Pt2Ni (I4/mmm), (001) surface, 22.0 Å film; r2SCAN; mean density of states in a window of roughly ±0.2 eV centred on E_F 0.843 states/eV per atom; degree of spin polarisation around E_F -55.35 %; largest local spin magnetic moment μ_spin 1.117 μ_B; orbital moment of the most magnetic element 0.023 μ_B
orthorhombic Au3Sn3Sr (Pmmn, #59), (001) surface plane, 9.5 Å film; PBEsol (remark: doubtful); mean density of states in a window of roughly ±0.2 eV centred on E_F 0.323 states/eV per atom
trigonal AuBiCuSn (P3m1, #156), (11-20) surface plane, 6.5 Å film; PBEsol; mean density of states in a window of roughly ±0.2 eV centred on E_F 0.505 states/eV per atom
cubic CuHfIrSc (F-43m, #216), (110) surface plane, 11.4 Å film; vdW-DF-cx; mean density of states in a window of roughly ±0.2 eV centred on E_F 0.712 states/eV per atom
Ta2Fe3Co, (10-10) film, about 12 Å thick (on the ordered crystal's own axes); HSE06; mean density of states in a window of roughly ±0.2 eV centred on E_F 0.462 states/eV per atom; degree of spin polarisation around E_F 19.75 %; largest local spin magnetic moment μ_spin 3.171 μ_B
orthorhombic Ga2Hf (Cmmm, #65), (010) surface plane, 12.7 Å film; r2SCAN; mean density of states in a window of roughly ±0.2 eV centred on E_F 0.303 states/eV per atom
CeRh2Ge2 (I4/mmm), (100) surface, 4.1 Å film; LDA+SOC; mean density of states in a window of roughly ±0.2 eV centred on E_F 1.974 states/eV per atom; largest absolute orbital contribution to an atom's magnetic moment 0.324 μ_B
orthorhombic Mg2Rh (Cmcm, #63); r2SCAN+rVV10; mean density of states in a window of roughly ±0.2 eV centred on E_F 0.272 states/eV per atom